Computed values

PET-OMat-S (machine-learned potential) predicts that In₃Ga₂As₂Sb₃ (R3m) has a G_Hill of 23.00 GPa, a VRH-averaged elastic modulus E of 58.61 GPa, an elastic stiffness coefficient c11 of 78.30 GPa, an elastic stiffness coefficient c12 of 28.48 GPa, an elastic stiffness coefficient c13 of 22.32 GPa and an elastic stiffness coefficient c33 of 85.96 GPa.
PBEsol predicts that HfSn₂SiO₈ (Immm) has an average electron effective mass of 0.30 m0.
PBEsol gives the (110) surface of NiAu4Ag (P4/mmm) (8.1 Å film) a workfunction of 5.1 eV.
mBEEF gives a sheet of Sb2OSSe (C2/m) (2 layers) a calculated bandgap energy of 1.8 eV.